[r²SCAN] Co1 Ni1 Si1 Sn1 (P4mm), -1.5% (001) biaxial strain, out-of-plane dimension fixed (remark: doubtful): DOS within ~0.2 eV of EF = 0.503 states/eV per atom
[PET-OMAD-S (machine-learned potential)] Al1 In3 N4 (Pm-3m): isotropic shear modulus μ (Hill approximation) = 113.7 GPa, Young's modulus E in the Hill approximation = 284.3 GPa, elastic stiffness coefficient c11 = 295.9 GPa, elastic stiffness coefficient c12 = 136.8 GPa, elastic stiffness coefficient c44 = 144.4 GPa, polycrystalline Poisson's ratio ν (Hill average) = 0.250
[r²SCANh] Be1 Cd2 Se3 (P3m1): calculated Eg = 2.09 eV
[PET-MAD-S 1.6 (machine-learned potential)] C1 Ga2 S1 (P3m1): compression modulus = 93 GPa